Computed values

ordered Rb0.5K0.5F (#123) by DFT-PBEsol → ρ 3.306 g/cc, mean NN distance 2.732 angstrom, mean separation ⟨d⟩ between potassium and its 6 closest neighbors 2.733 angstrom, mean separation ⟨d⟩ between rubidium and its 6 closest neighbors 2.733 angstrom
halite (NaCl) by DFT-r2SCAN → ρ 2.218 g/cc, mean NN distance 2.797 angstrom, cell length a 5.594 angstrom, Na-site bond length averaged over the 6 nearest neighbours 2.797 angstrom [measured: density = 2.165 g/cm³ (printed as relative density), a = 5.63 Å (NaCl type, 298 K)]
InGaB2N4 (#82) by DFT-PBEsol → ρ 6.102 g/cc, mean NN distance 1.713 angstrom, cell length a 4.309 angstrom, unit-cell parameter c 7.684 angstrom, B-site bond length averaged over the 4 nearest neighbours 1.609 angstrom
Hf3TaB8 (P6/mmm) by DFT-PBEsol → ρ 11.65 g/cc, mean NN distance 2.019 angstrom, cell length a 6.225 angstrom, unit-cell parameter c 3.409 angstrom, mean separation ⟨d⟩ between hafnium and its 12 closest neighbors 2.479 angstrom, mean separation ⟨d⟩ between tantalum and its 12 closest neighbors 2.469 angstrom